Simulation summary

- a free-standing (001) film of 3 cation layers cut from monoclinic (P21/c) Hf0.5Zr0.5O2, Hf and Zr in alternate planes, bare: r2SCAN+rVV10 (remark: not checked against measurements; it may have no barrier to the lower form; only metastable) mean cation Bader charge in cation layer 1 (counted from the face with the higher vacuum level) 2.59 e, mean cation Bader charge in cation layer 2 (counted from the face with the higher vacuum level) 2.66 e, mean cation Bader charge in cation layer 3 (counted from the face with the higher vacuum level) 2.58 e
- Pt(111) with 5.6×10¹⁴ Cl/cm² on its terrace, etch step *PtCl + *Cl → PtCl2(g) (the Pt is an adatom, and takes Cl from the terrace), 1.07 nm² cell: r2SCAN+rVV10 (remark: its electronic state is in doubt; the saddle may be that of another motion) zero-point correction to the activation barrier -0.01 eV
- amorphous Si₂₈B₆P₄O₇₅ (BPSG, 3 B : 2 P : 14 Si), reaction B-O + H2 → B-H + H-O of one molecule with one B-O bond, at one 1.36 Å bond picked for a low product, with the attacked B bonded to 3 O, and the leaving O to 1 B and 1 Si at an angle of 149° to the bond: r2SCAN on r2SCAN+rVV10 geometries (remark: the same calculation in r2SCAN+rVV10 missed its lab check on reaction energies; the glass is a bond-switching model; other bonds change too) reaction energy (from the free gas and the empty glass, negative if favourable) 0.48 eV
- the reaction CH2CN* → CHCN* + H* on Ni(111): rev-vdW-DF2 C-H distance in the transition state (breaking bond) 1.65 Å, magnitude of the transition state's imaginary frequency (rigid slab) 870 cm-1, net Bader charge on the adsorbate in the transition state -0.75 e, zero-point correction to the forward barrier -0.14 eV